{"compound": "OH- and NH-terminated β-Si3N4(0001) (6.0 OH/nm², 6.0 NH/nm²)", "system": "inhibitor layer of bis(dimethylamino)dimethylsilane (bound by SiMe2(NMe2)2 + H* → SiC4H12N* + C2H7N), surface cell area 1.50 nm²", "method": "ωB97M-V//r2SCAN+rVV10", "remark": "r2SCAN+rVV10 missed its lab check on layers' densities and losses; the slab has a lower form", "number of molecules per unit area at saturation (until sites run out or further molecules gain over 0.6 eV less than the first) [molecules per nm²]": 2.0}